First-principles data

CuAu-I AlGaAs2, substitutional Nb on the Al site (Nb_Al), ordered phase of the alloy by HSE06 => Nb–As nearest-neighbour bond length for charge +2 2.46 angstrom, Nb dopant offset from the lattice site at q = +2 0.03 angstrom, Nb–As nearest-neighbour bond length for charge +1 2.50 angstrom, Nb dopant offset from the lattice site at q = +1 0.03 angstrom, Nb–As nearest-neighbour bond length for charge 0 2.53 angstrom, Nb dopant offset from the lattice site at q = 0 0.02 angstrom